Simulation summary

| compound | symmetry | system | theory | remark | result |
|---|---|---|---|---|---|
| HfCl2Br2 | P2/c | Se substituting for Br, 1 in 12 | rVV10 | - | net spin magnetization integrated over the cell 1 Bohr magnetons; largest local spin magnetic moment μ_spin 0.527 Bohr magnetons |
| monoclinic Sr₃Zn₈Ga₃ | C2/m | v_Zn⁰ center (6-fold site), 28-atom host supercell | PBEsol | - | density of states within about 0.4 eV of the Fermi energy 0.427 states/eV per atom |
| rhombohedral Ca₄Pt₃Ag | R3̄m | Ca_Ag⁰ center, 32-atom supercell, referenced to the pure elements | N12 | doubtful: it includes the strain energy of another functional's geometry | formation energy 0.9 eV |
| monoclinic Al₆As₅Se | C2/m | - | MACE-MPA-0 (machine-learned potential) | - | shear modulus (VRH average) 43.79 GPa; E_Hill 111.1 GPa; largest normal-mode wavenumber at the simulation cell's Brillouin-zone center 283.6 cm⁻¹; ν_VRH 0.268; longitudinal acoustic velocity (polycrystalline average) 5.474 km/s; transverse elastic wave velocity in the polycrystal 3.081 km/s |